DFT results

| crystal | system | method | remark | calculated doping-induced change in the separation of the host-like conduction and valence band edges [eV] |
|---|---|---|---|---|
| heavily doped InP (F-43m) with 3.7% substitution of In by Si ([Si] = 7.3×10²⁰ cm⁻³) | ordered doping with neutral centers, lattice parameters constrained to undoped r2SCAN+rVV10 values, excluding spin-orbit coupling | LAK on r2SCAN geometries | the same calculation in HSE06 missed its lab check | -0.191 |
| R3m-structured InGaZnO4 with 7.7×10²⁰ Zr atoms per cubic centimeter in place of 6.25% of its In atoms | Ga/Zn layer-ordered crystal, periodic neutral dopants, pristine r2SCAN cell, no SOC | TASK on r2SCAN geometries | the same calculation in HSE06 missed its lab check | 0.012 |
| heavily gallium-doped germanium (Fd-3m, 3.12% of sites substituted, 1.4×10²¹ cm⁻³) | periodically doped with neutral impurities, r2SCAN cell parameters from before doping, excluding SOC, CB edge read at the L point | TASK on r2SCAN geometries | the same calculation in HSE06 missed its lab check; the band edge that is followed isn't the host's outermost in this method | -0.033 |
| heavily doped GaAs (F-43m) with 1.56% substitution of As by S ([S] = 3.4×10²⁰ cm⁻³) | non-SOC calculation, ordered array of neutral impurities, host at its undoped r2SCAN lattice constants | r²SCAN | the same calculation in HSE06 missed its lab check | -0.064 |
| In2O3 (Ia-3) with Sc on 6.25% of the In sites (1.9×10²¹ cm⁻³) | periodic array of neutral dopants, site beside 6 O, at the undoped r2SCAN lattice, site symmetry 2, no spin-orbit coupling | TASK on r2SCAN geometries | the same calculation in HSE06 missed its lab check; another form is close in energy, and other methods may prefer it | 0.197 |
| Tl-doped β-Ga2O3 (C2/m, 8.33% of Ga sites substituted, 3.2×10²¹ cm⁻³) | dopants: neutral and periodic, site neighbors: 6 O, lattice: undoped r2SCAN, site symmetry: m, SOC: off | r²SCAN | the same calculation in HSE06 missed its lab check | -0.283 |
| P-4m2 Si3Ge doped with 1.5×10²¹ cm⁻³ B (12.5% of the Ge sites) | chemically ordered alloy, periodic neutral impurities, r2SCAN lattice of the undoped host, spin-orbit coupling neglected | LAK on r2SCAN geometries | the same calculation in HSE06 missed its lab check | 0.006 |
| 2H-WS2 (P63/mmc) with As on 1.56% of the S sites (5.7×10²⁰ cm⁻³) | bulk layered crystal, periodic array of neutral dopants, at the undoped r2SCAN+rVV10 lattice, no spin-orbit coupling | LAK on r2SCAN+rVV10 geometries | the same calculation in HSE06 missed its lab check | -0.046 |
| heavily doped InP (F-43m) with 1.56% substitution of In by Si ([Si] = 3.1×10²⁰ cm⁻³) | ordered doping with neutral centers, lattice parameters constrained to undoped r2SCAN+rVV10 values, excluding spin-orbit coupling | LAK on r2SCAN geometries | the same calculation in HSE06 missed its lab check | -0.069 |
| c-Ge (Fd-3m) at a substitutional Si doping level of 6.8×10²⁰ cm⁻³ (atomic fraction 1.56%) | periodically doped with neutral impurities, r2SCAN cell parameters from before doping, excluding SOC, CB edge read at the L point | r²SCAN | the same calculation in HSE06 missed its lab check; the band edge that is followed isn't the host's outermost in this method | 0.012 |
| zirconium-doped R3m InGaZnO4 with a dopant concentration of 3.1×10²¹ cm⁻³ (25% of the gallium sites) | Ga/Zn layer-ordered crystal, periodic neutral dopants, pristine r2SCAN cell, no SOC | TASK on r2SCAN geometries | the same calculation in HSE06 missed its lab check | 0.139 |
| β-Ga2O3 (C2/m) with Si on 2.5% of the Ga sites (9.5×10²⁰ cm⁻³) | periodic array of neutral dopants, site beside 4 O, at the undoped r2SCAN lattice, no spin-orbit coupling | TASK on r2SCAN geometries | the same calculation in HSE06 missed its lab check | -0.029 |
| cubic SiC (3C, F-43m) with 6.25% of the carbon atoms replaced by arsenic (3.0×10²¹ cm⁻³) | non-SOC calculation, ordered array of neutral impurities, host at its undoped r2SCAN lattice constants | TASK on r2SCAN geometries | the same calculation in HSE06 missed its lab check | -0.408 |
| Ta-substituted SnO2 (P42/mnm, Sn-site dopant fraction x = 4.17%, N_Ta = 1.1×10²¹ cm⁻³) | non-SOC calculation, ordered array of neutral impurities, host at its undoped r2SCAN lattice constants | HSE06 on r2SCAN geometries | this method missed its lab check | 0.011 |
| 3C-SiC (F-43m) with Sn on 1.56% of the Si sites (7.6×10²⁰ cm⁻³) | periodic array of neutral dopants, at the undoped r2SCAN lattice, no spin-orbit coupling | LAK on r2SCAN geometries | the same calculation in HSE06 missed its lab check | -0.017 |
| InP (F-43m) with S on 6.25% of the P sites (1.2×10²¹ cm⁻³) | periodic array of neutral dopants, at the undoped r2SCAN+rVV10 lattice, no spin-orbit coupling | HSE06 on r2SCAN geometries | this method missed its lab check | -0.103 |
| P63mc 4H-SiC with 1.56% substitution of C by N (7.6×10²⁰ cm⁻³) | neutral dopants periodically arranged on quasi-cubic sites (4 Si neighbors, symmetry 3m), undoped lattice constants from r2SCAN, SOC omitted | TASK on r2SCAN geometries | the same calculation in HSE06 missed its lab check; another form is close in energy, and other methods may prefer it | -0.064 |
| Nb-doped β-Ga2O3 (C2/m, 4.17% of Ga sites substituted, 1.6×10²¹ cm⁻³) | dopants: neutral and periodic, site neighbors: 6 O, lattice: undoped r2SCAN, site symmetry: m, SOC: off | HSE06 on r2SCAN geometries | this method missed its lab check; dopant states pin the Fermi level, so the carrier count is an estimate | 0.161 |
| C-doped Si3Ge (P-4m2, 0.694% of Si sites substituted, 2.5×10²⁰ cm⁻³) | ordered alloy, periodic array of neutral dopants, site beside 4 Si, at the undoped r2SCAN lattice, site symmetry -42m, no spin-orbit coupling | LAK on r2SCAN geometries | the same calculation in HSE06 missed its lab check; another form is close in energy, and other methods may prefer it | -0.009 |
| β-Ga2O3 (C2/m) with Ce on 4.17% of the Ga sites (1.6×10²¹ cm⁻³) | periodic array of neutral dopants, site beside 6 O, at the undoped r2SCAN lattice, site symmetry m, no spin-orbit coupling | LAK on r2SCAN geometries | the same calculation in HSE06 missed its lab check; dopant states pin the Fermi level, so the carrier count is an estimate | 0.189 |
| 1.0×10²¹ cm⁻³ Bi-doped SiC (polytype 4H, P63mc, Si-site dopant fraction 2.08%) | neutral dopants periodically arranged on quasi-cubic sites (4 C neighbors, symmetry 3m), undoped lattice constants from r2SCAN, SOC omitted | TASK on r2SCAN geometries | not checked against measurements; another form is close in energy, and other methods may prefer it | -0.079 |
| 1.0×10²¹ cm⁻³ Sn-doped SiC (polytype 4H, P63mc, Si-site dopant fraction 2.08%) | uncharged dopants in a regular array, each on a hexagonal site next to 4 carbon atoms, r2SCAN lattice as before doping, 3m symmetry at the dopant, SOC ignored | LAK on r2SCAN geometries | the same calculation in HSE06 missed its lab check; another form is close in energy, and other methods may prefer it | 0.000 |
| GaN (P63mc) with Mg on 2.78% of the Ga sites (1.2×10²¹ cm⁻³) | periodic array of neutral dopants, at the undoped r2SCAN lattice, no spin-orbit coupling | TASK on r2SCAN geometries | the same calculation in HSE06 missed its lab check | 0.041 |
| c-Si (Fd-3m) at a substitutional C doping level of 7.7×10²⁰ cm⁻³ (atomic fraction 1.56%) | non-SOC calculation, ordered array of neutral impurities, host at its undoped r2SCAN lattice constants | HSE06 on r2SCAN geometries | this method missed its lab check | -0.002 |